Computed values

At the r2SCAN+rVV10 level, KRh4As12 in Im-3, #204 shows a V/N of 18.4 A^3/atom.

According to r2SCAN+rVV10, ordered Mg0.75Zn0.25Se in Pmn21, #31 has an E_b (hydrogenic donor) of 57.0 meV, a donor Bohr radius of 17.4 Å and a static dielectric constant for point-charge screening of 7.3.